[r²SCAN+rVV10] 5-atom Co nanocluster on a bare rutile TiO2(110) support, most stable structure located, not reacted with the substrate (remark: this method missed its lab check; includes a change of depth between the clusters; depends on the slab's thickness): energy to split into adsorbed clusters of 3 and 2 atoms = 0.48 eV